Formula, Case, Method, Remark, Result
P63/mmc SrCuAs(10-10) on P42/mnm MnO2(100), -, r²SCAN+rVV10 with HSE06 band edges, -, valence band discontinuity ΔE_v (positive if higher in SrCuAs) 1.52 eV; conduction band discontinuity ΔE_c (positive if higher in SrCuAs) 0.27 eV
4H-SiC(000-1) covered by TaNi2Ga, -, r2SCAN, -, interface energy per unit area 1.62 J/m2
Y(10-10)/1L GaS, -, r²SCAN+rVV10 with HSE06 band edges, "the sheet didn't stay whole; this method failed a lab check: a barrier's change between two contacts, against spectra", Schottky barrier height for electrons 1.811 eV; Schottky barrier height for holes 1.463 eV
Nb3Si on amorphous Al2O3, -, r2SCAN, a learned potential made the glass, metal work function after separation from the dielectric 3.748 eV; W_sep (unrelaxed) 1.813 J/m2
WSi2(001)–RuAl(110) interface, -, r²SCAN+rVV10, -, interlayer distance at the interface 1.98 Å
largely disordered Pb3Al/a-ZrO2 stack, -, r²SCAN with HSE06 band edges, a learned potential made the glass; doubtful, Schottky barrier height for holes 4.001 eV
"crystalline Hf3ScN4/a-Al2O3 stack, interfacial oxygen 4.5 nm⁻²", -, r2SCAN, a learned potential made the glass, metal work function after separation from the dielectric 4.954 eV
P42/mnm SnO2(100) on Fm-3m TbN(100), -, r²SCAN+rVV10, -, interfacial work of separation 0.99 J/m2; shortest film–substrate distance 2.41 Å; potential step due to the interface dipole 2.23 eV
Sr on Ge(001), -, r2SCAN, -, interface energy per unit area -1.69 J/m2
Pm-3m Ba3SnO(100) on P-4m2 InGaAs2(100) [zincblende (110)], -, r²SCAN+rVV10, this method failed a lab check: work of separation, interfacial work of separation 1.20 J/m2
Pt(111) on SrO(110) (rock salt structure), -, r²SCAN+rVV10, -, interlayer distance at the interface 2.35 Å
3C-SiC covered by a-Al0.7Y0.3O1.5, -, dielectric-dependent PBE0, a learned potential made the glass; this method failed its lab check, calculated insulator band gap 6.579 eV
"F-43m GaP(110) on P-4m2 AlInP2(112) [zincblende (110)], fit 2", -, r²SCAN+rVV10 with dielectric-dependent hybrid r²SCAN band edges, not checked against measurements, valence band discontinuity ΔE_v (positive if higher in GaP) 0.18 eV; conduction band discontinuity ΔE_c (positive if higher in GaP) 0.11 eV
Si(111) covered by HfRh3, -, r²SCAN with HSE06 band edges, this method failed its lab check, Schottky barrier height for electrons 0.60 eV; Schottky barrier height for holes 0.52 eV
R-3 Mo3Te4(10-11) on F-43m BAs(110), -, r²SCAN+rVV10 with HSE06 band edges, this method failed a lab check: a barrier's change between two metals on one substrate, Schottky barrier height for electrons 1.21 eV; Schottky barrier height for holes 0.55 eV
"boron replacing silicon at the interface between CoSi2(001) and Si(001), with half a layer of cobalt", sheet concentration of 1.69×10¹⁴ atoms/cm², HSE06, another sort of site lies lower; the Fermi level reaches a band edge; an idealized interface; the same calculation in r2SCAN failed its lab check, Schottky barrier height change for electrons relative to the clean interface 0.35 eV
AlN(10-10) covered by ZrAg, -, r²SCAN with HSE06 band edges, this method failed its lab check, Schottky barrier height for electrons 2.28 eV; Schottky barrier height for holes 3.33 eV
P63/m Nb3Se4(10-10) on Pnma Sr3SiO(100), -, r²SCAN+rVV10, this method failed a lab check: work of separation, interfacial work of separation 1.20 J/m2
R-3m Sb(0001) on Ibam SiSe2(100), -, r²SCAN+rVV10, this method failed a lab check: work of separation, interfacial work of separation 0.15 J/m2
Fm-3m NiO(100) on F-43m InP(100), -, r²SCAN+rVV10, -, interfacial work of separation 1.05 J/m2; shortest film–substrate distance 2.21 Å; potential step due to the interface dipole -0.22 eV
Ga2AsP(001) covered by Ir, -, r²SCAN with HSE06 band edges, this method failed a lab check: a barrier's change between two contacts on one III–V crystal; this method failed a lab check: a barrier's change between two nitrides or other such compounds on Si or Ge, Schottky barrier height for electrons 1.16 eV; Schottky barrier height for holes 0.65 eV
I41/a SrMoO4(001) on P-4m2 Si3Ge(110) [diamond structure (100)], -, r²SCAN+rVV10, -, shortest film–substrate distance 1.71 Å; potential step due to the interface dipole -1.43 eV
"MoSi2 on Si(001), with segregated Sr", -, r2SCAN, -, interface energy per unit area 1.53 J/m2
P-3m1 HfSe2(0001) on Fm-3m KBr(100), -, r²SCAN+rVV10, -, interfacial work of separation 0.21 J/m2; shortest film–substrate distance 3.68 Å; potential step due to the interface dipole 0.14 eV